Simulation summary

With rev-vdW-DF2, we obtain for H2O adsorbed on Al/Cu-terminated θ-CuAl2(101) a change in zero-point vibrational energy (ZPVE) upon adsorption of 0.06 eV, a net Bader charge of the adsorbate of -0.15 e, a Δφ on adsorption at 1.41 nm² per adsorbate of -0.26 eV and a highest-frequency harmonic mode of the adsorbate of 3524 1/cm.
With rev-vdW-DF2, we obtain for SiBr3N(CH3)2 adsorbed on Si/Ti-terminated C54-TiSi2(131) (axes a < b < c) (remark: some starts fell apart, so it may be short-lived) a change in zero-point vibrational energy (ZPVE) upon adsorption of 0.01 eV, a net Bader charge of the adsorbate of -0.13 e, a Δφ on adsorption at 1.11 nm² per adsorbate of -0.59 eV and a highest-frequency harmonic mode of the adsorbate of 3031 1/cm.
Calculations on Co(C5H7O2)3 adsorbed on the (0001) facet of Co (acac: acetylacetonate) with rev-vdW-DF2 yield a change in zero-point vibrational energy (ZPVE) upon adsorption of -0.2 eV, a net Bader charge of the adsorbate of -2.05 e, a Δφ on adsorption at 1.33 nm² per adsorbate of -1.51 eV and a highest-frequency harmonic mode of the adsorbate of 3107 1/cm.
Calculations on BCl3 on Rh(100) with rev-vdW-DF2 yield a change in zero-point vibrational energy (ZPVE) upon adsorption of -0.02 eV, a net Bader charge of the adsorbate of -0.34 e, a Δφ on adsorption at 1.16 nm² per adsorbate of -0.25 eV and a highest-frequency harmonic mode of the adsorbate of 583 1/cm.